Calculated properties

Formula	Method	Energy from the start [eV]
Si: the Si(001) surface with 1 C, 1 O and 2 H added, structure f406f2	PBEsol	-4.23